Calculated properties

Formula; Space group; Theory; Remark; Formation energy from the elements [eV/atom]
ZrMnTe4; P-3m1; r2SCAN+rVV10; -; -0.72
Sc3In2Al2N7; R3m; PET-OMAD-S (machine-learned potential); -; -1.17
Ti3Co5; Cmmm; DFT (LDA); doubtful: it includes the strain energy of another functional's geometry; -0.44
Li7Nb12O24; P-1; DFT-PBEsol; -; -2.49
Hf2Mn; I4/mmm; RPA@r2SCAN; -; -0.03
V5W3; P4/mmm; RPA@r2SCAN; -; -0.02
VWSiC3; P3m1; RPA@r2SCAN; -; 0.26
TiVNb2S8; P-3m1; DFT-r2SCAN; doubtful: it includes the strain energy of another functional's geometry; -1.23